r²SCAN predicts that K<sub>3</sub>SbO<sub>4</sub> [#13] has a density of 3.88 g/cc, an energy relative to competing phases of 37 meV/atom and a cohesive energy of 3.76 eV atom⁻¹.